Formula; Symmetry; System; Method; Remark; Result
half-Heusler HfPtGe; F-43m; -; r²SCAN; -; cell volume per atom 19.3 A^3/atom
Cs6ZnTl6Ge6; R-3; (4-1-32) surface; PBEsol; perhaps lowered by a distortion; specific surface energy 0.20 J/m^2